As4Se3S3 (102) (Cm, monoclinic) | r2SCAN+rVV10 | surface energy σ 0.25 J/m2
CuGaTeSe (302) (I2_12_12_1, orthorhombic) | r2SCAN+rVV10 | surface energy σ 0.56 J/m2
CaGa3Si (I4mm), (100) surface | r2SCAN | surface energy σ 0.60 J/m2
Ba2SmSbO6 (210) (Fm-3m, cubic) | r2SCAN | surface energy σ 1.32 J/m2
Dy15SbO24 (0001) (R3, rhombohedral) | r2SCAN | surface energy σ 1.09 J/m2
Gd3ZrO5N (221) (Cmc2_1, orthorhombic) | r2SCAN | surface energy σ 1.17 J/m2
LaYCoAlO6 (010) (Pc, monoclinic), no spin | r2SCAN | surface energy σ 1.63 J/m2
Zr8C2N (001) (C2/m, monoclinic) | r2SCAN+rVV10 | surface energy σ 1.86 J/m2
Zr30In5Bi18O (10-10) (P-31m, trigonal) | r2SCAN | surface energy σ 1.04 J/m2
chalcopyrite MgGeAs2 (103) | r2SCAN | surface energy σ 0.75 J/m2
Mg3MoO6 (R3), (10-14) surface | r2SCAN (remark: may be polar) | surface energy σ 1.18 J/m2
AcSeF (111) (P4/nmm, tetragonal) | r2SCAN | surface energy σ 0.62 J/m2
Sr3Mg3Sb4 (I-43d), (411) surface | r2SCAN (remark: perhaps lowered by a distortion) | surface energy σ 0.42 J/m2
KTaSeS (10-10) (P6_3mc, hexagonal) | r2SCAN+rVV10 | surface energy σ 1.05 J/m2
SrBi6O4(PO4)4 (1-22) (P-1, triclinic) | r2SCAN | surface energy σ 0.68 J/m2
Sr4GeTe2 (Pbam), (010) surface | r2SCAN+rVV10 | surface energy σ 0.58 J/m2